Task: estimate the DFT-r2SCAN result for Ba2GdAmO6 (#225).
Answer: absolute value of the spin moment μ_S at the Gd site (SOC included) 6.78 μ_B and absolute value of the spin moment μ_S at the Am site (SOC included) 3.75 μ_B

Q: What does r2SCAN+U give for FeGaSbO6 (#15)?
A: The absolute value of the spin moment μ_S at the Fe site (SOC included) is 4.03 μ_B and the total m_s (with SOC) is 1.00 μB per formula unit.

Q: What does DFT-r2SCAN give for Ac2MgRuO6 (Fm-3m)?
A: The absolute value of the spin moment μ_S at the Ru site (SOC included) is 1.11 μ_B and the total m_s (with SOC) is 1.99 μB per formula unit.

Task: estimate the DFT-r2SCAN result for HfCrMn (Pm).
Answer: absolute value of the spin moment μ_S at the Cr site (SOC included) 2.44 μ_B, absolute value of the spin moment μ_S at the Mn site (SOC included) 2.96 μ_B and total m_s (with SOC) 0.08 μB per formula unit

Task: estimate the r2SCAN+U result for Ac2CuMnO6 (#12).
Answer: absolute value of the spin moment μ_S at the Cu site (SOC included) 0.71 μ_B and absolute value of the spin moment μ_S at the Mn site (SOC included) 2.83 μ_B

Task: estimate the r2SCAN+U result for SrPaMo2O8 (#82).
Answer: absolute value of the spin moment μ_S at the Pa site (SOC included) 0.17 μ_B and total m_s (with SOC) 2.98 μB per formula unit

Task: estimate the DFT-r2SCAN result for Na4Bi3MnS8 (#166).
Answer: absolute value of the spin moment μ_S at the Mn site (SOC included) 3.99 μ_B and total m_s (with SOC) 3.99 μB per formula unit

Q: What does r2SCAN+U give for Ag3NpCl7 (#8)?
A: The absolute value of the spin moment μ_S at the Np site (SOC included) is 2.75 μ_B.

Task: estimate the r2SCAN+U result for RaCr(PO4)2 (C2/m).
Answer: absolute value of the spin moment μ_S at the Cr site (SOC included) 1.78 μ_B and total m_s (with SOC) 2.00 μB per formula unit

Task: estimate the r2SCAN+rVV10 result for AmOI (P4/nmm).
Answer: absolute value of the spin moment μ_S at the Am site (SOC included) 5.24 μ_B and total m_s (with SOC) 5.84 μB per formula unit

Q: What does r2SCAN+U give for K2PbNpCl8 (#10)?
A: The absolute value of the spin moment μ_S at the Np site (SOC included) is 2.73 μ_B and the total m_s (with SOC) is 2.87 μB per formula unit.

Task: estimate the DFT-r2SCAN result for CsIrNbO6 (#74).
Answer: absolute value of the spin moment μ_S at the Ir site (SOC included) 0.89 μ_B